According to LAK, hafnium zirconium titanium silicide (HfZr2TiSi4) (Pm) has a density of states within about 0.4 eV of the Fermi level of 0.304 states/eV per atom.
At the DFT (LDA) level, palladium nickel silicide (PdNiSi2) (Pmm2) shows a density of states within about 0.4 eV of the Fermi level of 0.281 states/eV per atom.
At the DFT (r2SCAN) level, a neutral carbon-site vacancy (V(C)) (next to 4 Ta and 2 W) in tantalum tungsten carbide (TaWC2) (Pmm2) (32-atom supercell) shows a density of states within about 0.4 eV of the Fermi level of 0.474 states/eV per atom.
According to DFT-PBE, calcium cadmium germanide (Ca2CdGe) (Fmmm) has a density of states within about 0.4 eV of the Fermi level of 0.400 states/eV per atom.
At the DFT (LDA) level, zirconium titanium molybdenum nitride (Zr3Ti10Mo2N15) (P1) (two solute atoms near each other) shows a density of states within about 0.4 eV of the Fermi level of 0.402 states/eV per atom.
According to DFT-PBEsol, a sheet of NiGa2S4 has a density of states within about 0.4 eV of the Fermi level of 0.354 states/eV per atom, a spin polarisation near the Fermi level of -24.50 % and a largest spin moment on one atom of 0.946 μB.
At the revTPSS level, LaRhAs (I41md) shows a density of states within about 0.4 eV of the Fermi level of 0.590 states/eV per atom.
According to DFT-PBE, silver at the copper position (Ag(Cu)) (site 1 of 3) in Al-Cu compound AlCu (P-1) (6.67% Ag-doped) has a density of states within about 0.4 eV of the Fermi level of 0.196 states/eV per atom.
At the DFT-PBE level, tetragonal WSi2 (I4/mmm) (under -3.6% of biaxial strain in the (001) plane) shows a density of states within about 0.4 eV of the Fermi level of 0.174 states/eV per atom.
At the AM05 level, tungsten molybdenum silicide (WMoSi4) (Cmmm) shows a density of states within about 0.4 eV of the Fermi level of 0.121 states/eV per atom.
At the rev-vdW-DF2 level, WZrSeTe3 (P3m1) shows a density of states within about 0.4 eV of the Fermi level of 0.437 states/eV per atom.
At the GFN1-xTB (tight binding) level, tungsten hafnium molybdenum selenide (WHfMo2Se8) (Pmm2) (remark: doubtful: it relaxed to a cell whose proportions differ from the given one's by over 8%) shows a density of states within about 0.4 eV of the Fermi level of 0.342 states/eV per atom, a shear modulus (Hill average) of 18.23 GPa, a Young's modulus (Hill average) of 48.05 GPa and a highest zone-centre vibration of the computed cell of 278.6 cm⁻¹.
At the DFT-PBEsol level, gallium at the zinc position (Ga(Zn)) in copper zinc oxide (CuZnO2) (P3m1) (11.1% Ga-doped) shows a density of states within about 0.4 eV of the Fermi level of 0.688 states/eV per atom.
According to SCAN, the neutral cobalt self-interstitial (Co(i)) in cobalt nickel silicide (CoNiSi4) (R-3m) (24-atom supercell) has a density of states within about 0.4 eV of the Fermi level of 0.188 states/eV per atom.
According to DFT-PBEsol, indium at the tin position (In(Sn)) in Na-Sn compound Na3Sn (I4/mmm) (substitution level 1/8) has a density of states within about 0.4 eV of the Fermi level of 0.399 states/eV per atom.
According to DFT-PBEsol, titanium molybdenum nitride (TiMoN2) (P-6) has a density of states within about 0.4 eV of the Fermi level of 0.183 states/eV per atom.